We ran LAK with a full core hole on r²SCAN geometries on an O atom (neighbours Ga at 1.84 Å (which has 4 O), Ga at 1.87 Å (5 O), Zn at 2.02 Å (4 O)) in amorphous phase of In-Ga-Zn-O with 1:1:2 cation stoichiometry (defect-free quenched configuration #4, spectral broadening 1 eV, measured ZnO peak used as the energy calibration standard) (remark: such values missed their lab check; a learned potential made the glass) and found that its O K-edge onset energy (σ = 0.25 Mb) is 532.51 eV, its centre of gravity of the oxygen K-edge X-ray absorption spectrum over 528–548 eV is 538.71 eV, its 1st peak energy in O K-XANES (of 3 peaks) is 534.7 eV, its O K-edge photoabsorption peak location (no. 2 of 3) is 538.9 eV and its oxygen K-edge NEXAFS peak position (3rd peak out of 3) is 541.8 eV.
When an O atom (of a hydroxyl; neighbours Zn at 2.02 Å (which has 4 O), In at 2.21 Å (6 O), Zn at 2.27 Å (5 O); H at 0.990 Å; 0.99 Å from the defect) at interstitial H (charge +1; as a hydroxyl; nearest metals Zn at 2.4 Å, In at 2.5 Å, Zn at 2.6 Å, In at 2.6 Å and In at 2.7 Å) in amorphous indium-zinc oxide (1:1 In:Zn) (broadened by 1 eV, energy scale aligned to the experimental peak of ZnO) is calculated with LAK with a full core hole on r²SCAN geometries (remark: such values missed their lab check; a learned potential made the glass), the O K-edge onset energy (σ = 0.25 Mb) is 533.30 eV, the centre of gravity of the oxygen K-edge X-ray absorption spectrum over 528–548 eV is 539.31 eV, the 1st peak energy in O K-XANES (of 2 peaks) is 538.0 eV and the O K-edge photoabsorption peak location (no. 2 of 2) is 540.5 eV.
We ran r²SCAN with a full core hole on an O atom (neighbours Ga at 1.86 Å (which has 4 O), Zn at 2.02 Å (4 O), In at 2.19 Å (5 O), In at 2.26 Å (6 O); 2.57 Å from the defect) at an O vacancy (charge 0; the missing O was bonded to 2 In, 1 Ga and 1 Zn; nearest metals In at 2.1 Å, Zn at 2.2 Å, In at 2.3 Å, Ga at 2.4 Å and Zn at 3.3 Å) in InGaZnO4 in the amorphous state (broadened by 1 eV, energy scale aligned to the experimental peak of ZnO) (remark: such values missed their lab check; a learned potential made the glass) and found that its O K-edge onset energy (σ = 0.25 Mb) is 532.13 eV, its centre of gravity of the oxygen K-edge X-ray absorption spectrum over 528–548 eV is 538.61 eV, its 1st peak energy in O K-XANES (of 2 peaks) is 534.7 eV and its O K-edge photoabsorption peak location (no. 2 of 2) is 539.2 eV.
When an O atom (neighbours Ga at 1.89 Å (which has 4 O), Zn at 2.03 Å (4 O), Ga at 2.15 Å (5 O), In at 2.17 Å (5 O)) in amorphous phase of In-Ga-Zn-O with 1:1:4 cation stoichiometry (defect-free quenched configuration #3, spectral broadening 1 eV, measured ZnO peak used as the energy calibration standard) is calculated with r²SCAN with half a core hole (remark: such values missed their lab check; a learned potential made the glass), the O K-edge onset energy (σ = 0.25 Mb) is 532.19 eV, the centre of gravity of the oxygen K-edge X-ray absorption spectrum over 528–548 eV is 539.00 eV, the 1st peak energy in O K-XANES (of 4 peaks) is 534.6 eV, the O K-edge photoabsorption peak location (no. 2 of 4) is 536.4 eV, the oxygen K-edge NEXAFS peak position (3rd peak out of 4) is 539.8 eV and the position of the 4th of 4 absorption peaks at the O K edge is 543.8 eV.
When an O atom (neighbours Ga at 1.84 Å (which has 3 O), In at 2.13 Å (6 O), In at 2.15 Å (6 O); 3.07 Å from the defect) at an O vacancy (charge 0; the missing O was bonded to 1 In, 1 Ga and 1 Zn; nearest metals Zn at 1.5 Å, Ga at 1.7 Å, In at 2.1 Å, Ga at 2.9 Å and Zn at 3.5 Å) in amorphous In-Ga-Zn oxide (In:Ga:Zn = 2:1:1) (1 eV broadening, energy scale calibrated to ZnO's measured peak) is calculated with LAK with a full core hole on r²SCAN geometries (remark: such values missed their lab check; a learned potential made the glass), the O K-edge onset energy (σ = 0.25 Mb) is 531.48 eV, the centre of gravity of the oxygen K-edge X-ray absorption spectrum over 528–548 eV is 538.70 eV, the 1st peak energy in O K-XANES (of 4 peaks) is 533.1 eV, the O K-edge photoabsorption peak location (no. 2 of 4) is 536.1 eV, the oxygen K-edge NEXAFS peak position (3rd peak out of 4) is 538.9 eV and the position of the 4th of 4 absorption peaks at the O K edge is 545.4 eV.
We ran r²SCAN with half a core hole on an O atom (neighbours Ga at 1.82 Å (which has 4 O), Ga at 1.91 Å (5 O), Ga at 1.93 Å (5 O); 2.64 Å from the defect) at an O vacancy (charge +2; the missing O was bonded to 3 Ga; nearest metals Ga at 2.6 Å, Ga at 2.8 Å, Ga at 2.8 Å, Ga at 3.0 Å and Ga at 3.2 Å) in amorphous Ga2O3 (1 eV broadening, energy scale calibrated to ZnO's measured peak) (remark: such values missed their lab check; a learned potential made the glass) and found that its O K-edge onset energy (σ = 0.25 Mb) is 532.92 eV, its centre of gravity of the oxygen K-edge X-ray absorption spectrum over 528–548 eV is 539.34 eV, its 1st peak energy in O K-XANES (of 3 peaks) is 535.4 eV, its O K-edge photoabsorption peak location (no. 2 of 3) is 538.4 eV and its oxygen K-edge NEXAFS peak position (3rd peak out of 3) is 544.8 eV.
When an O atom (neighbours Ga at 1.80 Å (which has 4 O), In at 2.16 Å (6 O), In at 2.18 Å (5 O); 2.98 Å from the defect) at an O vacancy (charge +2; the missing O was bonded to 2 In and 1 Ga; nearest metals In at 2.5 Å, In at 2.6 Å, Ga at 2.9 Å, Ga at 3.1 Å and In at 3.5 Å) in amorphous indium-gallium oxide (3:1 In:Ga) (broadened by 1 eV, energy scale aligned to the experimental peak of ZnO) is calculated with r²SCAN with half a core hole (remark: such values missed their lab check; a learned potential made the glass), the O K-edge onset energy (σ = 0.25 Mb) is 531.34 eV, the centre of gravity of the oxygen K-edge X-ray absorption spectrum over 528–548 eV is 538.64 eV, the 1st peak energy in O K-XANES (of 4 peaks) is 533.4 eV, the O K-edge photoabsorption peak location (no. 2 of 4) is 536.2 eV, the oxygen K-edge NEXAFS peak position (3rd peak out of 4) is 538.2 eV and the position of the 4th of 4 absorption peaks at the O K edge is 540.3 eV.
We ran r²SCAN with a full core hole on an O atom (neighbours Ga at 1.85 Å (which has 4 O), Ga at 1.93 Å (5 O), In at 2.23 Å (5 O); 2.57 Å from the defect) at an O vacancy (charge 0; the missing O was bonded to 1 In, 1 Ga and 1 Zn; nearest metals Zn at 1.7 Å, In at 1.8 Å, Ga at 2.4 Å, Zn at 2.9 Å and In at 3.2 Å) in amorphous phase of In-Ga-Zn-O with 2:1:2 cation stoichiometry (broadened by 1 eV, energy scale aligned to the experimental peak of ZnO) (remark: such values missed their lab check; a learned potential made the glass) and found that its O K-edge onset energy (σ = 0.25 Mb) is 531.96 eV, its centre of gravity of the oxygen K-edge X-ray absorption spectrum over 528–548 eV is 538.76 eV, its 1st peak energy in O K-XANES (of 4 peaks) is 534.3 eV, its O K-edge photoabsorption peak location (no. 2 of 4) is 538.4 eV, its oxygen K-edge NEXAFS peak position (3rd peak out of 4) is 541.6 eV and its position of the 4th of 4 absorption peaks at the O K edge is 543.8 eV.
We ran r²SCAN with a full core hole on an O atom (neighbours In at 2.11 Å (which has 6 O), In at 2.21 Å (6 O), In at 2.37 Å (6 O), In at 2.38 Å (5 O)) in amorphous In-Ga-Zn oxide (In:Ga:Zn = 5:1:3) (defect-free, quenched sample 2, 1 eV broadening, energy scale calibrated to ZnO's measured peak) (remark: such values missed their lab check; a learned potential made the glass) and found that its O K-edge onset energy (σ = 0.25 Mb) is 531.27 eV, its centre of gravity of the oxygen K-edge X-ray absorption spectrum over 528–548 eV is 537.61 eV, its 1st peak energy in O K-XANES (of 2 peaks) is 532.8 eV and its O K-edge photoabsorption peak location (no. 2 of 2) is 537.6 eV.
When an O atom (neighbours Zn at 1.94 Å (which has 4 O), Ga at 2.06 Å (5 O), Zn at 2.12 Å (5 O), In at 2.30 Å (5 O); 3.25 Å from the defect) at an O vacancy (charge 0; the missing O was bonded to 3 In and 1 Zn; nearest metals In at 1.8 Å, Zn at 1.8 Å, In at 2.5 Å, In at 3.1 Å and Zn at 3.6 Å) in amorphous phase of In-Ga-Zn-O with 4:2:3 cation stoichiometry (broadened by 1 eV, energy scale aligned to the experimental peak of ZnO) is calculated with LAK with a full core hole on r²SCAN geometries (remark: such values missed their lab check; a learned potential made the glass), the O K-edge onset energy (σ = 0.25 Mb) is 531.36 eV, the centre of gravity of the oxygen K-edge X-ray absorption spectrum over 528–548 eV is 538.40 eV, the 1st peak energy in O K-XANES (of 2 peaks) is 534.2 eV and the O K-edge photoabsorption peak location (no. 2 of 2) is 541.9 eV.
We ran r²SCAN with a full core hole on an O atom (neighbours Ga at 2.02 Å (which has 5 O), In at 2.07 Å (5 O), In at 2.10 Å (5 O)) in amorphous indium-gallium oxide (1:1 In:Ga) (defect-free quenched configuration #1, spectral broadening 1 eV, measured ZnO peak used as the energy calibration standard) (remark: such values missed their lab check; a learned potential made the glass) and found that its O K-edge onset energy (σ = 0.25 Mb) is 530.90 eV, its centre of gravity of the oxygen K-edge X-ray absorption spectrum over 528–548 eV is 538.44 eV, its 1st peak energy in O K-XANES (of 4 peaks) is 533.2 eV, its O K-edge photoabsorption peak location (no. 2 of 4) is 535.3 eV, its oxygen K-edge NEXAFS peak position (3rd peak out of 4) is 537.7 eV and its position of the 4th of 4 absorption peaks at the O K edge is 542.2 eV.
We ran LAK with a full core hole on r²SCAN geometries on an O atom (neighbours Ga at 1.84 Å (which has 4 O), Zn at 1.87 Å (4 O), In at 2.15 Å (5 O)) in amorphous phase of In-Ga-Zn-O with 4:1:1 cation stoichiometry (defect-free quenched configuration #4, spectral broadening 1 eV, measured ZnO peak used as the energy calibration standard) (remark: such values missed their lab check; a learned potential made the glass) and found that its O K-edge onset energy (σ = 0.25 Mb) is 531.99 eV, its centre of gravity of the oxygen K-edge X-ray absorption spectrum over 528–548 eV is 538.70 eV, its 1st peak energy in O K-XANES (of 4 peaks) is 533.3 eV, its O K-edge photoabsorption peak location (no. 2 of 4) is 535.0 eV, its oxygen K-edge NEXAFS peak position (3rd peak out of 4) is 539.1 eV and its position of the 4th of 4 absorption peaks at the O K edge is 547.2 eV.
We ran LAK with a full core hole on r²SCAN geometries on an O atom (of a hydroxyl; neighbours In at 2.24 Å (which has 5 O), In at 2.29 Å (6 O), In at 2.34 Å (6 O); H at 0.974 Å; 0.97 Å from the defect) at interstitial H (charge +1; as a hydroxyl; nearest metals In at 2.6 Å, In at 2.7 Å, In at 2.8 Å, Ga at 3.0 Å and In at 3.2 Å) in amorphous phase of In-Ga-Zn-O with 10:1:1 cation stoichiometry (broadened by 1 eV, energy scale aligned to the experimental peak of ZnO) (remark: such values missed their lab check; a learned potential made the glass) and found that its O K-edge onset energy (σ = 0.25 Mb) is 533.51 eV, its centre of gravity of the oxygen K-edge X-ray absorption spectrum over 528–548 eV is 538.74 eV, its 1st peak energy in O K-XANES (of 2 peaks) is 535.6 eV and its O K-edge photoabsorption peak location (no. 2 of 2) is 541.6 eV.
We ran r²SCAN with a full core hole on an O atom (neighbours Zn at 1.83 Å (which has 3 O), Zn at 1.90 Å (4 O), Zn at 1.96 Å (4 O)) in amorphous phase of In-Ga-Zn-O with 1:3:6 cation stoichiometry (defect-free quenched configuration #1, spectral broadening 1 eV, measured ZnO peak used as the energy calibration standard) (remark: such values missed their lab check; a learned potential made the glass) and found that its O K-edge onset energy (σ = 0.25 Mb) is 531.64 eV, its centre of gravity of the oxygen K-edge X-ray absorption spectrum over 528–548 eV is 538.52 eV, its 1st peak energy in O K-XANES (of 3 peaks) is 533.4 eV, its O K-edge photoabsorption peak location (no. 2 of 3) is 537.3 eV and its oxygen K-edge NEXAFS peak position (3rd peak out of 3) is 543.9 eV.
We ran LAK with a full core hole on r²SCAN geometries on an O atom (neighbours Zn at 1.91 Å (which has 4 O), In at 2.02 Å (6 O), In at 2.03 Å (6 O)) in amorphous In-Ga-Zn oxide (In:Ga:Zn = 3:1:1) (defect-free, quenched sample 1, 1 eV broadening, energy scale calibrated to ZnO's measured peak) (remark: such values missed their lab check; a learned potential made the glass) and found that its O K-edge onset energy (σ = 0.25 Mb) is 531.51 eV, its centre of gravity of the oxygen K-edge X-ray absorption spectrum over 528–548 eV is 538.72 eV, its 1st peak energy in O K-XANES (of 3 peaks) is 534.0 eV, its O K-edge photoabsorption peak location (no. 2 of 3) is 539.9 eV and its oxygen K-edge NEXAFS peak position (3rd peak out of 3) is 544.2 eV.
We ran LAK with a full core hole on r²SCAN geometries on an O atom (neighbours Zn at 1.86 Å (which has 3 O), In at 2.17 Å (5 O), In at 2.21 Å (5 O), Zn at 2.35 Å (5 O)) in amorphous phase of In-Ga-Zn-O with 3:1:2 cation stoichiometry (defect-free quenched configuration #3, spectral broadening 1 eV, measured ZnO peak used as the energy calibration standard) (remark: such values missed their lab check; a learned potential made the glass) and found that its O K-edge onset energy (σ = 0.25 Mb) is 531.40 eV, its centre of gravity of the oxygen K-edge X-ray absorption spectrum over 528–548 eV is 538.22 eV, its 1st peak energy in O K-XANES (of 3 peaks) is 533.2 eV, its O K-edge photoabsorption peak location (no. 2 of 3) is 536.6 eV and its oxygen K-edge NEXAFS peak position (3rd peak out of 3) is 538.2 eV.
When an O atom (neighbours In at 2.06 Å (which has 5 O), In at 2.06 Å (5 O), In at 2.11 Å (5 O)) in amorphous In-Ga-Zn oxide (In:Ga:Zn = 1:2:1) (defect-free, quenched sample 1, 1 eV broadening, energy scale calibrated to ZnO's measured peak) is calculated with r²SCAN with a full core hole (remark: such values missed their lab check; a learned potential made the glass), the O K-edge onset energy (σ = 0.25 Mb) is 531.39 eV, the centre of gravity of the oxygen K-edge X-ray absorption spectrum over 528–548 eV is 538.30 eV, the 1st peak energy in O K-XANES (of 4 peaks) is 532.6 eV, the O K-edge photoabsorption peak location (no. 2 of 4) is 534.9 eV, the oxygen K-edge NEXAFS peak position (3rd peak out of 4) is 536.9 eV and the position of the 4th of 4 absorption peaks at the O K edge is 541.1 eV.
We ran LAK with a full core hole on r²SCAN geometries on an O atom (neighbours Zn at 1.96 Å (which has 4 O), Zn at 2.02 Å (4 O), Zn at 2.03 Å (4 O), In at 2.13 Å (5 O)) in amorphous In-Zn oxide (In:Zn = 1:3) (defect-free, quenched sample 1, 1 eV broadening, energy scale calibrated to ZnO's measured peak) (remark: such values missed their lab check; a learned potential made the glass) and found that its O K-edge onset energy (σ = 0.25 Mb) is 531.53 eV, its centre of gravity of the oxygen K-edge X-ray absorption spectrum over 528–548 eV is 538.69 eV, its 1st peak energy in O K-XANES (of 4 peaks) is 533.3 eV, its O K-edge photoabsorption peak location (no. 2 of 4) is 535.9 eV, its oxygen K-edge NEXAFS peak position (3rd peak out of 4) is 539.3 eV and its position of the 4th of 4 absorption peaks at the O K edge is 545.8 eV.
When an O atom (neighbours In at 2.11 Å (which has 6 O), In at 2.11 Å (6 O), In at 2.16 Å (6 O), In at 2.35 Å (6 O)) in amorphous In2O3 (defect-free, quenched sample 4, 1 eV broadening, energy scale calibrated to ZnO's measured peak) is calculated with r²SCAN with half a core hole (remark: such values missed their lab check; a learned potential made the glass), the O K-edge onset energy (σ = 0.25 Mb) is 531.73 eV, the centre of gravity of the oxygen K-edge X-ray absorption spectrum over 528–548 eV is 538.17 eV, the 1st peak energy in O K-XANES (of 3 peaks) is 533.9 eV, the O K-edge photoabsorption peak location (no. 2 of 3) is 538.5 eV and the oxygen K-edge NEXAFS peak position (3rd peak out of 3) is 540.0 eV.
When a random O atom in amorphous In-Ga-Zn oxide (In:Ga:Zn = 5:1:6) (defect-free) is calculated with r²SCAN with half a core hole (remark: such values missed their lab check; a learned potential made the glass), the average O K-edge XAS onset for the 5 atoms with 1 In and 3 Zn nearest neighbors (σ_abs = 0.25 Mb, 1 eV broadening, calibrated against the measured peak of ZnO) is 531.75 eV, the centroid of the O K-edge X-ray absorption spectrum between 528 and 548 eV, broadened by 1 eV, aligned to the experimental peak of ZnO and averaged over 32 sites is 538.59 eV, the spectral centre of mass of the O K-edge absorption (528 to 548 eV, 1 eV smearing, calibrated using the measured peak of ZnO, minimum among 32 sites) is 537.99 eV, the highest of 32 site-resolved oxygen K-edge absorption centroids (taken from 528 to 548 eV, spectra broadened by 1 eV and calibrated to the experimental ZnO peak) is 539.10 eV, the 1σ(E_centroid) for O K-edge XAS over 32 sites is 0.27 eV and the E_centroid (O K-edge XAS, 528–548 eV, 1 eV broadening, calibrated to expt. ZnO peak, avg. of the 5 sites bonded to 2 In + 2 Zn) is 538.49 eV.